Calculations on the orthorhombic PdAg$_2$ (001) surface [Immm] (film thickness 4.3 Å) with DFT (PBEsol) (remark: doubtful: it includes the strain energy of another functional's geometry) yield a surface energy σ of 1.3 J m-2.
Calculations on the L11 PtCu (11$\bar{2}$0) surface [R$\bar{3}$m] (film thickness 6.8 Å) with DFT (PBE) yield a surface energy σ of 1.9 J m-2.
Calculations on the orthorhombic FeB (001) surface [Cmcm] (film thickness 5.9 Å) with PET-OMat-S (machine-learned potential) yield a surface energy σ of 3.0 J m-2.
Calculations on the trigonal RuWN$_2$ (11$\bar{2}$0) surface [P3m1] (film thickness 4.2 Å) with DFT-LDA yield a surface energy σ of 1.9 J m-2.
With DFT (PBEsol), we obtain for the (11-20) surface of NbAlN2 [P-3m1] (7.2 Å film) (remark: doubtful: it includes the strain energy of another functional's geometry) a surface energy σ of 2.9 J m-2.
Calculations on the (110) surface of MoNiSi [F-43m] (4.0 Å film) with DFT (PBE) yield a surface energy σ of 1.7 J m-2.
With DFT (PBE), we obtain for the tetragonal Sr$_2$MgWO$_6$ (100) surface (film thickness 5.6 Å) (remark: doubtful: it includes the strain energy of another functional's geometry) a surface energy σ of 1.1 J m-2.
With DFT (PBE), we obtain for the hexagonal ZrNbN$_2$ (11$\bar{2}$0) surface [P$\bar{6}$m2] (film thickness 7.7 Å) a surface energy σ of 2.3 J m-2.
Calculations on the trigonal HfZrNbN$_3$ (11$\bar{2}$0) surface [P3m1] (film thickness 7.9 Å) with DFT (PBEsol) yield a surface energy σ of 2.8 J m-2.
With DFT-LDA, we obtain for the trigonal Si$_2$CGe (11$\bar{2}$0) surface [P3m1] (film thickness 3.4 Å) (remark: doubtful: it includes the strain energy of another functional's geometry) a surface energy σ of 0.6 J m-2.
With PET-OMAD-S+D3(BJ) (machine-learned potential), we obtain for the zinc-blende CdTe (110) surface [F$\bar{4}$3m] (film thickness 13.8 Å) a surface energy σ of 0.5 J m-2.
Calculations on the (10-10) surface of Ti2CrN3 [P-3m1] (5.1 Å film) with MACE-MPA-0 (machine-learned potential) yield a surface energy σ of 2.4 J m-2.